With r2SCAN, we obtain for Ta4Ru5Ga (P4/mmm) an imaginary dielectric function ε_2 (interband only) at 3 eV of 26 and an imaginary dielectric function ε_2 (interband only) at 5 eV of 15.
Calculations on CaY2Al (Immm) with r2SCAN yield an average atomic basin volume of calcium from Bader analysis of 16.6 Å³, an average atomic basin volume of yttrium from Bader analysis of 30.0 Å³ and an average atomic basin volume of aluminum from Bader analysis of 43.0 Å³.
With r2SCAN, we obtain for ZrRh2 (C2/m) a mean imaginary part of the interband dielectric function from 800 to 2500 nm of 40.
Calculations on Ca2TaN3 (Cmc2_1) with HSE06 yield a theoretical band gap of 2.21 eV.
With r2SCAN, we obtain for Mg6Pd2Ag (P-3m1) a colour parameter L* of 84, a redness (a*) of -5, a CIELAB b* of -4 and a CIELAB chroma of 7.
With r2SCAN, we obtain for TaCu4Zn5 (P4/mmm) a bare Drude plasma energy of 6.61 eV, a smallest principal value of unscreened ħω_p of 4.85 eV, a lowest plasmon energy of 15.19 eV, a −ε′/ε″ (633 nm) of 1.1, a solar-weighted absorptance of an optically thick sample of 28 % and a T_lum (film thickness 10 nm) of 38 %.
Calculations on Sr2RuCu3Ge4 (P-4m2) with r2SCAN yield a shear modulus of 42.8 GPa, a Young's modulus E of 110 GPa, a Poisson's ratio of 0.29, a density ρ of 6.80 g/cm3, a bulk modulus of elasticity of 85.4 GPa and a universal anisotropy index (5G_V/G_R + K_V/K_R − 6) of 0.21.
Calculations on LaCu2Zn3 (P6/mmm) with r2SCAN yield a V/N of 16.8 Å³ per atom.
Calculations on CuPO3F·2H2O (P2_1/c) with r²SCAN+U+rVV10 yield an energy above the convex hull of 0.0 meV/atom and a density ρ of 2.73 g/cm3.
Calculations on Sr3Ni4Cu2P6 (Immm) with r2SCAN yield a real part of the dielectric function at 633 nm of -1.6 and an imaginary dielectric function ε_2(633 nm) of 7.9.
With r2SCAN, we obtain for Ta2NbCr (P4/mmm) an imaginary dielectric function ε_2 (interband only) at 0.5 eV of 60, an imaginary dielectric function ε_2 (interband only) at 0.75 eV of 41, an imaginary dielectric function ε_2 (interband only) at 1 eV of 34, an imaginary dielectric function ε_2 (interband only) at 1.25 eV of 26, an imaginary dielectric function ε_2 (interband only) at 1.5 eV of 22 and an imaginary dielectric function ε_2 (interband only) at 2 eV of 19.
With HSE06, we obtain for CsNaCoBr4 (P2_1/m) a maximum absolute local magnetic moment on Co (atomic-sphere integration) of 2.59 μB.
With r2SCAN, we obtain for CsVN2 (Fd-3m) an energy above the convex hull of 0.0 meV/atom, a cohesive energy per atom of 4.70 eV/atom and a density ρ of 4.89 g/cm3.
Calculations on BaLa2Se4 (Pnma) with r²SCAN+rVV10 yield a theoretical band gap of 1.82 eV.
With r²SCAN+rVV10 shifted to the HSE06 gap, we obtain for Cs3DyY2Se6 (C2/m) a n(0) of 2.27, an electronic contribution to the dielectric constant of 5.16, an index of refraction n for 589 nm light of 2.41, a long-wavelength Δn of 0.063, a birefringence Δn at 589 nm of 0.089 and an Abbe number of 11.
With r2SCAN, we obtain for NpMoO4(OH)2 (P-1) a magnetisation μ_0M of 0.31 T.
With r2SCAN, we obtain for BaPtInSn2 (Imm2) a plasma energy ħω_p of 3.96 eV, a root-mean-square Fermi velocity of 6.14 ×10⁵ m/s, an interconnect figure of merit ρλ of 21.1 ×10⁻¹⁶ Ω m², a smallest principal plasma frequency of 3.61 eV, a largest intraband plasma frequency of 4.34 eV and a product of bulk resistivity and mean free path (ρ_0λ) along the optimal axis of 18.4 ×10⁻¹⁶ Ω m².
Calculations on Ba2MnP2 (Ibam) with r²SCAN+rVV10 yield a V/N of 28.3 Å³ per atom.
With r²SCAN+rVV10 shifted to the HSE06 gap, we obtain for Ca4AsBr5 (C2/m) a theoretical onset–gap separation (E_onset − E_gap) of 0.04 eV, a direct absorption onset at α = 10 μm⁻¹ of 3.70 eV, an absorption coefficient at 589 nm from direct transitions of 0.00 per μm and an ideal PCE at 0.5 μm absorber thickness (direct transitions only) of 8.3 %.
Calculations on BaYAgS3 (Cmcm) with r2SCAN yield a density of states effective mass for electrons of 0.78 mₑ, an effective conduction band density of states (300 K) of 1.7e+19 cm^-3, a ΔE to next CB of 0.36 eV, a hole effective mass m_p* of 0.91 mₑ, a density-of-states mass m_d* for holes of 0.97 mₑ and a valence-band effective DOS at 300 K of 2.4e+19 cm^-3.
Calculations on Li3FeH7 (Cm) with r2SCAN yield an electron band mass of 1.50 mₑ.
Calculations on Ti4Al2ON (P-3m1) with r2SCAN yield a 2p orbital population per N atom (occupied states) of 4.1 and a centre of gravity of the occupied N 2p states with respect to the Fermi energy of -5.53 eV.
With r²SCAN+rVV10, we obtain for Rb6KO4 (P6_3mc) a 4p orbital population per Rb atom (occupied states) of 6.0, a centre of gravity of the occupied Rb 4p states with respect to the Fermi energy of -10.88 eV, a 3p orbital population per K atom (occupied states) of 6.0, a centre of gravity of the occupied K 3p states with respect to the Fermi energy of -12.76 eV, a 2p orbital population per O atom (occupied states) of 5.3 and a centre of gravity of the occupied O 2p states with respect to the Fermi energy of -0.64 eV.
Calculations on Ca2YNbO6 (C2/m) with r²SCAN shifted to the HSE06 gap yield a real part of the refractive index for E ∥ b at 589 nm of 2.04, a principal refractive index at 589 nm (26° from a) of 2.05 and a n (λ = 589 nm, E at 60° to c) of 2.07.